{"compound": "BaPt2S3", "space_group": "P41212", "system": "(101) surface, ending in half a plane of Pt over Ba, from the bulk band edges", "method": "r2SCAN meta-GGA", "VBM depth below vacuum [eV]": 4.0}